First-principles data

crystal  symmetry  system  theory  four-phonon scattering fraction for heat-carrying modes at 40 K from the Boltzmann transport equation with r2SCAN [%]  κ-weighted median phonon MFP (r2SCAN, BTE, 40 K) [nm]
Cu2Te  C2/m  temperature: 40  r²SCAN+rVV10  0.5  397.0